{"formula": "CMg2Rh6(111) surface", "sg": "Fm-3m, no. 225", "case": "18.1 Å thick layer", "xc": "HSE06 hybrid DFT", "electronic density of states near the Fermi level (within about 0.2 eV) [states/eV per atom]": 0.539}